alpha-GaN, vacancy-aluminum pair (VGa–AlGa), charge 0, spin 3/2, about Cs symmetry, nucleus: Ga with 4 N at 1.93 to 1.95 Å, 1.93 Å from the atom with the most spin, mean of 2 alike by DD-PBE0 on HSE06 geometries (remark: the isotropic part lacks core polarization) → isotropic ⁶⁹Ga hyperfine coupling a -28.7 MHz, axial ⁶⁹Ga hyperfine coupling b (A∥ = a + 2b) 1.02 MHz